With DFT-HSE06, we obtain for monoclinic Mg2 N2 Zn1 (space group C2/m) a theoretical energy gap of 1.71 eV. Calculations on orthorhombic Hf1 O2 (space group Pbcn) with DFT-r2SCAN yield a theoretical energy gap of 5.29 eV. Experiment gives Hf1 O2 (phase not stated) a band gap of 6.0 eV. With r2SCAN+rVV10, we obtain for rhombohedral Ce3 Ge1 Se8 Tl3 (space group R-3m) a theoretical energy gap of 0.00 eV. With r2SCAN+rVV10, we obtain for triclinic C13H32Br2N2O2 (space group P1) a theoretical energy gap of 5.32 eV. With r2SCAN+U+rVV10, we obtain for RbMnICl6 (space group Cm) a theoretical energy gap of 0.53 eV. With DFT-HSE06, we obtain for SiO2 (space group I4/mcm) a theoretical energy gap of 7.26 eV. Experiment gives SiO2 (phase not stated) a band gap of 9.0 eV (indirect). With DFT-HSE06, we obtain for tetragonal La2 N1 Sb1 (space group P4/nmm) a theoretical energy gap of 0.13 eV. Calculations on Sc2AgGa3 (space group Pmm2) with DFT-r2SCAN yield a theoretical energy gap of 0.00 eV. With DFT-HSE06, we obtain for hexagonal Ba3 Mg1 O9 Rh2 (space group P63/mmc) a theoretical energy gap of 1.23 eV. With DFT-HSE06, we obtain for tetragonal Cs1 Li1 S2 Zn1 (space group I-4m2) a theoretical energy gap of 3.75 eV. With DFT-HSE06, we obtain for monoclinic Fe1 K1 P2 S7 (space group C2) a theoretical energy gap of 2.12 eV. With r2SCAN+U, we obtain for rhombohedral Co2 O8 P2 Ra1 (space group R-3) a theoretical energy gap of 2.87 eV. Calculations on KHg2FeCl8 (space group P-1) with DFT-HSE06 yield a theoretical energy gap of 2.85 eV. With DFT-HSE06, we obtain for triclinic Co3 Mg2 O8 (space group P-1) a theoretical energy gap of 2.53 eV. Calculations on CuB4O7 (space group Cmcm) with DFT-HSE06 yield a theoretical energy gap of 4.34 eV. With DFT-r2SCAN, we obtain for Zr5SnSb3 (space group P63/mcm) a theoretical energy gap of 0.00 eV.